Within PBEsol on rescaled r²SCAN geometries, the F–vacancy complex in Pd (Fm3̄m, #225) (F adjacent to 12 Pd) (remark: not checked against measurements; run without spin, though r2SCAN would give the crystal moments) is found to have a binding energy of interstitial fluorine to the vacancy excluding ZPE (positive for attraction) of 2.75 eV and an energy released when the vacancy captures an interstitial F atom (positive if exothermic, with r²SCAN zero-point correction) of 2.79 eV. antipolar orthorhombic (Pbca) HfO₂ co-doped with 6.25 cat.% La and 6.25 cat.% Ta (Hf₂₈La₂Ta₂O₆₄ SQS supercell, one configuration, matched to the polar phase's (001) plane at +2% biaxial strain, own lowest-energy orientation) was studied in HSE06 on r²SCAN+rVV10 geometries (remark: not checked against measurements), where its energy relative to the polar o-phase (Pca2_1) film equals -8.1 meV per formula unit. A Pt_Li center in ferroelectric LiNbO₃ (R3c, #161) (Δμi = 0 for all elements, relative to the elemental phases) was studied in rev-vdW-DF2 with HSE06 band edges (remark: not checked against measurements), where its formation energy ΔEf with the Fermi level at the center of the bandgap equals 3.91 eV and its ground-state defect charge for EF − EV = Eg/2 equals 3 e. Within LC-ωPBE-D3(BJ)/SMD//B3LYP-D4 with no outer waters and a literature proton hydration energy, [Ce(H₃SiO₄)₂(H₂O)₆]⁺ = [Ce(H₃SiO₄)₂(OH)(H₂O)₄] + H₂O + H⁺ (aqueous) (ligand, in any protonation state: silicate) (remark: the same calculation in ωB97M-V/SMD missed its lab check; the method's mean absolute error on like measurements is 4.1 log units) is found to have an acid dissociation exponent at 25 °C of 11.7. Within r²SCAN, La_Zr–N_O in monoclinic ZrO₂ (P2₁/c, #14) (charge 0, at a 4-fold site of O, C1 symmetry, local vibrational mode: the only one, mainly a stretch of O-N) (remark: may lie within the host's longitudinal optical band) is found to have a kinetic energy distribution (KED) fraction for the N atom in the defect of 0.52 and a mode kinetic energy fraction on O at 1.51 Å from the defect's N of 0.43. CH group replacing one S atom in a suspended 1T-ZrS₂ monolayer was studied in r²SCAN+rVV10 (remark: a lower bound, as the guest's own compounds aren't counted; not checked against measurements), where its E_f (q = 0), Zr-rich, μ_C from graphite and μ_H from H₂ gas equals 1.43 eV and its E_f (q = 0), S-rich, μ_C from graphite and μ_H from H₂ gas equals 4.02 eV. F_O–P_Si in ZrSiO₄ (I4₁/amd, #141) (charge +1, spin 1/2, about Cs symmetry, nucleus: Si with 4 O at 1.63 to 1.65 Å, 2.72 Å from the atom with the most spin) was studied in HSE (remark: this charge is never the stable one), where its spin-up minus spin-down electron count in the atom's Voronoi cell equals 0.021 electrons, its s contribution to the site's PAW-sphere spin magnetisation equals -0.002 electrons, its Np↑ − Np↓ in the atom's PAW sphere equals -0.003 electrons and its integrated d spin density inside the atomic PAW sphere equals 0.002 electrons. Within harmonic transition-state theory on RPBE//rev-vdW-DF2, (CH₃)₂NNH₂* → N(CH₃)₂* + NH₂* on NH-precovered Ir(111) (7.8 NH/nm²) (surface cell area 1.03 nm²) (remark: the layer has a lower arrangement that the search missed; may be too fast, as any rise to the separated fragments isn't counted) is found to have a log₁₀ of the forward rate constant kf (s⁻¹) at 200 °C of -7.9, a log₁₀ of the forward rate constant kf (s⁻¹) at 300 °C of -4.7 and a log₁₀ of the forward rate constant kf (s⁻¹) at 400 °C of -2.3.